Calculated properties

compound & symmetry & system & functional & remark & result \\
\hline
In$_2$HgTe$_2$ & P-1, No. 2 & lead on the indium site (next to 2 Hg and 4 Te), substitution level 1/12 & r2SCAN & - & electronic density of states near the Fermi level (within about 0.4 eV) 0.332 states/eV per atom \\
WMnFeAl & F-43m, No. 216 & neutral antisite manganese on the tungsten sublattice, 32-atom cell, chemical potentials of the pure elements & PBEsol & - & E$_{form}$ 0.43 eV \\
Sc3Cu4Si2 & P-62m & - & PBEsol & without LO-TO splitting & highest Γ-point phonon frequency 371 cm⁻¹ \\
MgMoF$_6$ & C2/m, No. 12 & - & r2SCAN+D3(BJ) & doubtful & m$_h$* (harmonic average over directions) 6.492 m_e \\
LaB2 & P6/mmm & - & PET-OMat-S (machine-learned potential) & - & C$_{44}$ 165.6 GPa; Hill-averaged Poisson ratio 0.138; isotropic aggregate V$_P$ 7.062 km s⁻¹; S-wave velocity of the polycrystalline material 4.576 km s⁻¹; Debye temperature from elastic constants 624.4 K \\
1T-VSe$_2$ & - & indium on the vanadium site, substitution level 1/9 & rVV10 & - & cell parameter a 3.489 Å; cell length c 6.045 Å; average bond length at the dopant site (6 nearest neighbors) 2.732 Å; volume change per atom 1.949 % \\
Ta$_5$Mo$_4$ & I4/mmm, No. 139 & (100)-oriented surface, film 9.6 angstroms in thickness & PBEsol & - & surface formation energy 3.73 J/m² \\
wurtzite GaP & P63mc & Co substituting for Ga, 1 in 18 & r2SCAN & doubtful & energy of substitution 1.59 eV \\
MgSc$_3$Fe$_8$ & R3m, No. 160 & neutral iron monovacancy (site 2 of 4), 36-atom simulation cell & r2SCAN & - & electronic density of states near the Fermi level (within about 0.4 eV) 0.793 states/eV per atom; spin polarisation near the Fermi level -39.09 %; total magnetization of the cell 42.94 μ_B; largest local magnetic moment (spin contribution) 2.340 μ_B \\
BaCaCdPAs & Cmc2$_1$, No. 36 & - & HSE06 & - & calculated electronic band gap 1.56 eV \\
Rh7Ni & Fm-3m & neutral Rh vacancy (next to 2 Ni and 10 Rh), 32-atom cell, Ni-rich & LDA & doubtful: it includes the strain energy of another functional's geometry & E$_{form}$ 2.37 eV \\
Cd$_5$ZnTe$_6$ & Pm, No. 6 & neutral interstitial hydrogen, 24-atom simulation cell & HSE06 & - & calculated widest DOS gap near the Fermi level E$_F$ 1.022 eV; calculated HOMO-LUMO energy gap ΔE$_{HL}$ 0.000 eV \\